Computed values

* Na2Li2Cu4S5 [R-3m], wavelength: 800, thickness: 10: r2SCAN ΔR between polarizations at 800 nm 57 points